Task: estimate the r2SCAN on r2SCAN+rVV10 geometries result for a surface Al atom (bonded to 5 O; 1.5 Å below the adsorbate-free surface's top heavy atom) beside intact adsorbed dicobalt hexacarbonyl tert-butylacetylene on bare, unpassivated (0001) surface of the α polymorph of Al₂O₃ (coverage 0.73 per nm²) (remark: a bond of the surface opens).
Answer: Bader charge of Al (ground state) 2.50 e and Bader charge of Al (with the core hole, counting its charge) 2.96 e